{"formula": "monoclinic Cu₂Ni₃Ti₂", "sg": "C2/m, No. 12", "xc": "DFT-r2SCAN", "formation energy per atom [eV atom⁻¹]": -0.31}
{"formula": "orthorhombic TlPr₂", "sg": "Pmmn, No. 59", "xc": "DFT-r2SCAN", "formation energy per atom [eV atom⁻¹]": -0.40}
{"formula": "monoclinic Pu₂CaRbCl₈", "sg": "P2/m, No. 10", "xc": "r²SCAN+rVV10", "formation energy per atom [eV atom⁻¹]": -2.48}
{"formula": "rhombohedral Sc₃MnRb₃Te₈", "sg": "R3̄m, No. 166", "xc": "r²SCAN+rVV10", "formation energy per atom [eV atom⁻¹]": -1.21}
{"formula": "trigonal U₂LaCs₃O₉", "sg": "P3̄m1, No. 164", "xc": "DFT-r2SCAN", "formation energy per atom [eV atom⁻¹]": -3.03}
{"formula": "SrTcO3", "sg": "Pm-3m", "xc": "DFT-r2SCAN", "formation energy per atom [eV atom⁻¹]": -2.42}
{"formula": "Sr2Cu3Ga4Al", "sg": "P-4m2", "xc": "DFT-r2SCAN", "formation energy per atom [eV atom⁻¹]": -0.36}
{"formula": "monoclinic C₃H₈NO₆PZn", "sg": "P2₁/c, No. 14", "xc": "r²SCAN+rVV10", "formation energy per atom [eV atom⁻¹]": -1.04}